Simulation summary

MACE-MPA-0 (machine-learned potential) gives Li$_{4}$CS$_{6}$O [P31m, #157] a lowest zone-center optical phonon frequency (negative if imaginary) of 76.98 1/cm.
MACE-MPA-0 (machine-learned potential) gives antiperovskite Ca$_{3}$PbO (under uniaxial strain of -1% in the [110] direction) a lowest zone-center optical phonon frequency (negative if imaginary) of 81.37 1/cm.
r2SCAN+rVV10 gives ordered In$_{0.5}$Ga$_{0.5}$Sb [P3m1, #156] a lowest zone-center optical phonon frequency (negative if imaginary) of 29.41 1/cm.
MACE-MPA-0 (machine-learned potential) gives ordered In$_{0.5}$Al$_{0.5}$As$_{0.5}$P$_{0.5}$ [Pmm2, #25] (in the InGaAsP lattice) a lowest zone-center optical phonon frequency (negative if imaginary) of 86.31 1/cm.
PET-OMat-S (machine-learned potential) gives In$_{3}$PAs$_{2}$ [Imm2, #44] a lowest zone-center optical phonon frequency (negative if imaginary) of 53.94 1/cm.
PBE gives Ni2AlFe [P4/mmm] a lowest zone-center optical phonon frequency (negative if imaginary) of 158.8 1/cm.
PBEsol gives ordered In$_{0.25}$Ga$_{0.5}$Al$_{0.25}$Sb [Pmm2, #25] a lowest zone-center optical phonon frequency (negative if imaginary) of 35.89 1/cm.
Tersoff (force field) predicts that ordered Ge$_{0.875}$Si$_{0.125}$ [Pmm2, #25] ((100) plane strained biaxially by -1.5%) has a lowest zone-center optical phonon frequency (negative if imaginary) of 109.1 1/cm.
MACE-MPA-0+D3(BJ) (machine-learned potential) gives ordered BaSe$_{0.5}$S$_{0.5}$ [P4/mmm, #123] ((001) plane strained biaxially by +1.2%) a lowest zone-center optical phonon frequency (negative if imaginary) of 57.33 1/cm.
MACE-MPA-0 (machine-learned potential) gives HfTaSi$_{4}$ [P2/c, #13] a lowest zone-center optical phonon frequency (negative if imaginary) of 89.36 1/cm.
GFN1-xTB (tight binding) gives HfSi$_{3}$C$_{4}$ [P3m1, #156] a lowest zone-center optical phonon frequency (negative if imaginary) of 64.16 1/cm.
PET-OMAD-S (machine-learned potential) gives SrAlSnH [P3m1, #156] a lowest zone-center optical phonon frequency (negative if imaginary) of 109.5 1/cm.
PBE predicts that SiGe [P-3m1] (+2.4% biaxial strain in the (11-20) plane) has a lowest zone-center optical phonon frequency (negative if imaginary) of 82.86 1/cm.
SevenNet-l3i5 (machine-learned potential) gives NaScHf$_{2}$O$_{6}$ [I-42m, #121] a lowest zone-center optical phonon frequency (negative if imaginary) of -224.1 1/cm.
SevenNet-0 (machine-learned potential) gives LaLuCO [R3m] (-1.5% uniaxial strain along [0001]) a lowest zone-center optical phonon frequency (negative if imaginary) of 78.21 1/cm.
PBE predicts that Al5P2As3 [R3m] (-0.5% biaxial strain in the (0001) plane) has a lowest zone-center optical phonon frequency (negative if imaginary) of 54.49 1/cm, an average ε$_{∞}$ of 8.908, an orientationally averaged refractive index in the long-wavelength limit of 2.985 and a n$_{e}$ − n$_{o}$ of 0.006.
MACE-MPA-0+D3(BJ) (machine-learned potential) predicts that ordered Cd$_{0.5}$Zn$_{0.5}$O [P3m1, #156] ((0001) plane strained biaxially by +2%) has a lowest zone-center optical phonon frequency (negative if imaginary) of 68.60 1/cm.
Tersoff (force field) predicts that ordered Ge$_{0.25}$Si$_{0.75}$ [P3m1, #156] ((10-10) plane strained biaxially by -2%) has a lowest zone-center optical phonon frequency (negative if imaginary) of 138.5 1/cm.
PET-OMat-S (machine-learned potential) predicts that Ru$_{2}$Co$_{5}$Ni [P4/mmm, #123] has a lowest zone-center optical phonon frequency (negative if imaginary) of 80.54 1/cm.
PBEsol+D3 gives 3R-copper indium oxide ((11-20) plane strained biaxially by +0.8%) a lowest zone-center optical phonon frequency (negative if imaginary) of 112.8 1/cm.
PBEsol predicts that Y$_{2}$SSe$_{2}$ [P-6m2, #187] ((0001) plane strained biaxially by +1%) has a lowest zone-center optical phonon frequency (negative if imaginary) of -32.12 1/cm and an average ε$_{∞}$ of 6.402.
SevenNet-l3i5 (machine-learned potential) gives Ge$_{7}$C$_{3}$ [Imm2, #44] (remark: doubtful: it relaxed to a cell whose proportions differ from the given one's by over 8%) a lowest zone-center optical phonon frequency (negative if imaginary) of 65.08 1/cm.
PBE gives YIn$_{4}$N$_{5}$ [I4/m, #87] a lowest zone-center optical phonon frequency (negative if imaginary) of 127.4 1/cm.
r2SCAN+D3(BJ)-ATM gives rutile SnO2 [P42/mnm] (+2.25% shear strain between [100] and [001]) a lowest zone-center optical phonon frequency (negative if imaginary) of 114.4 1/cm.